Simulation summary

We ran DFT-r2SCAN on Mg2NbIr2 in Cmmm and found that its L* value is 82, its CIELAB a* (+ red, − green) is 0.00, its CIELAB b* is 0.00 and its C* is 1.
When rhombohedral Sn4Pt2Ni in R-3m is calculated with DFT-r2SCAN, the L* value is 80, the CIELAB a* (+ red, − green) is -1, the CIELAB b* is -2 and the C* is 2.
We ran DFT-r2SCAN on orthorhombic PtMgGe in Pnma and found that its L* value is 77, its CIELAB a* (+ red, − green) is 5, its CIELAB b* is 1 and its C* is 5.
We ran DFT-r2SCAN on monoclinic Zn5Au6Hf in P2/m and found that its L* value is 86, its CIELAB a* (+ red, − green) is 0.00, its CIELAB b* is -1 and its C* is 1.
When trigonal WTa6Ti2 in P-3m1 is calculated with DFT-r2SCAN, the L* value is 73, the CIELAB a* (+ red, − green) is 8, the CIELAB b* is 0.00 and the C* is 8.
When rhombohedral Pt3PdMg4 in R-3m is calculated with DFT-r2SCAN, the L* value is 84, the CIELAB a* (+ red, − green) is 3, the CIELAB b* is 1 and the C* is 3.
We ran DFT-r2SCAN on orthorhombic AuNb4Ta3 in Pmmm and found that its L* value is 81, its CIELAB a* (+ red, − green) is -1, its CIELAB b* is 7 and its C* is 7.
We ran DFT-r2SCAN on tetragonal AuRu2Ti3 in P4/mmm and found that its L* value is 78, its CIELAB a* (+ red, − green) is 3, its CIELAB b* is -1 and its C* is 3.
When Ta2PtTe6 in C2/m is calculated with r²SCAN+rVV10, the L* value is 66, the CIELAB a* (+ red, − green) is 2, the CIELAB b* is 0.00 and the C* is 2.
When hexagonal Sn2Pd3Y in P63/mmc is calculated with DFT-r2SCAN, the L* value is 76, the CIELAB a* (+ red, − green) is 1, the CIELAB b* is 6 and the C* is 7.
When tetragonal Ga5ScCa4 in P4/mmm is calculated with DFT-r2SCAN, the L* value is 81, the CIELAB a* (+ red, − green) is -1, the CIELAB b* is 5 and the C* is 5.
We ran DFT-r2SCAN on AlB2-type erbium disilicide and found that its L* value is 87, its CIELAB a* (+ red, − green) is 0.00, its CIELAB b* is 4 and its C* is 4.